Na₂MoO₂F₄·H₂O (space group P2₁2₁2₁, orthorhombic) / r2SCAN+rVV10 / shear modulus of elasticity: 14 GPa / modulus of elasticity: 36 GPa
Sr3Ni3GeP2 (space group Cmc21) / r2SCAN / shear modulus of elasticity: 36 GPa / modulus of elasticity: 93 GPa
Hf2 N2 Te1 (space group Immm, orthorhombic) / r2SCAN / shear modulus of elasticity: 59 GPa / modulus of elasticity: 152 GPa
As7 Cu4 K1 O32 S1 Sr7 (space group Pm, monoclinic) / r2SCAN+U / shear modulus of elasticity: 21 GPa / modulus of elasticity: 55 GPa
copper tantalum oxide CuTaO₃ (space group C2/m, monoclinic) / r2SCAN+U+rVV10 / shear modulus of elasticity: 26 GPa / modulus of elasticity: 69 GPa
Cu2 Ge2 Hf2 S1 Se1 Si4 Ta2 (space group P4mm, tetragonal) / r2SCAN / shear modulus of elasticity: 94 GPa / modulus of elasticity: 232 GPa
K-Li-Ir-Sn compound K₄LiIrSn₉ (space group I4mm, tetragonal) / PBEsol / shear modulus of elasticity: 4 GPa / modulus of elasticity: 11 GPa
Ag1 Cu1 Ga2 Se2 Te2 (space group C2, monoclinic) / r2SCAN+rVV10 / shear modulus of elasticity: 22 GPa / modulus of elasticity: 59 GPa